First-principles data

amorphous SiO2 with 4.1 OH/nm², band of the C-H stretch of CH bonded to two C and Ru (5 modes per cell) at the reacting site before the step O-H* + O-Ru(C5H5)* → (O)2Ru* + CpH (earlier: RuCp2 binds at O-H and loses Cp as CpH), 1.5 nm² cell; r2SCAN+rVV10 (remark: not checked against measurements; one small patch, and a learned potential made the glass); infrared band strength per cell for out-of-plane polarisation 1.3 km/mol